CaLa8Co2 [C2/m] | DFT-r2SCAN | plasma frequency 1.96 eV | rms Fermi velocity 2.20 ×10⁵ m/s | resistivity times mean free path 30.7 ×10⁻¹⁶ Ω m² | lowest plasma frequency 1.77 eV | highest plasma frequency 2.15 eV | resistivity times mean free path along best axis 26.4 ×10⁻¹⁶ Ω m²
Y2CoRuGa [Imm2] | DFT-r2SCAN | plasma frequency 3.70 eV | rms Fermi velocity 4.03 ×10⁵ m/s | resistivity times mean free path 16.1 ×10⁻¹⁶ Ω m² | lowest plasma frequency 2.56 eV | highest plasma frequency 4.84 eV | resistivity times mean free path along best axis 10.5 ×10⁻¹⁶ Ω m²
Cu5Ag [Cmmm] | DFT-r2SCAN | plasma frequency 8.60 eV | rms Fermi velocity 11.2 ×10⁵ m/s | resistivity times mean free path 7.76 ×10⁻¹⁶ Ω m² | lowest plasma frequency 8.44 eV | highest plasma frequency 8.87 eV | resistivity times mean free path along best axis 7.62 ×10⁻¹⁶ Ω m²
ThRe4Si2 [Pnnm] | DFT-r2SCAN | plasma frequency 2.00 eV | rms Fermi velocity 2.58 ×10⁵ m/s | resistivity times mean free path 34.7 ×10⁻¹⁶ Ω m² | lowest plasma frequency 1.01 eV | highest plasma frequency 2.98 eV | resistivity times mean free path along best axis 17.0 ×10⁻¹⁶ Ω m²
Sr2Rh4IrSn3 [P-4m2] | DFT-r2SCAN | plasma frequency 2.97 eV | rms Fermi velocity 3.47 ×10⁵ m/s | resistivity times mean free path 20.7 ×10⁻¹⁶ Ω m² | lowest plasma frequency 2.75 eV | highest plasma frequency 3.37 eV | resistivity times mean free path along best axis 14.0 ×10⁻¹⁶ Ω m²
PrMo6Se8 Chevrel phase | DFT-r2SCAN | plasma frequency 1.18 eV | rms Fermi velocity 1.36 ×10⁵ m/s | resistivity times mean free path 52.5 ×10⁻¹⁶ Ω m² | lowest plasma frequency 0.86 eV | highest plasma frequency 1.64 eV | resistivity times mean free path along best axis 27.9 ×10⁻¹⁶ Ω m²
BaZn2Al2 [I4/mmm] | DFT-r2SCAN | plasma frequency 5.36 eV | rms Fermi velocity 7.32 ×10⁵ m/s | resistivity times mean free path 13.2 ×10⁻¹⁶ Ω m² | lowest plasma frequency 5.36 eV | highest plasma frequency 5.37 eV | resistivity times mean free path along best axis 12.8 ×10⁻¹⁶ Ω m²
Y3Co7Zn2 [R-3m] | DFT-r2SCAN | plasma frequency 3.06 eV | rms Fermi velocity 3.47 ×10⁵ m/s | resistivity times mean free path 21.1 ×10⁻¹⁶ Ω m² | lowest plasma frequency 2.86 eV | highest plasma frequency 3.43 eV | resistivity times mean free path along best axis 20.5 ×10⁻¹⁶ Ω m²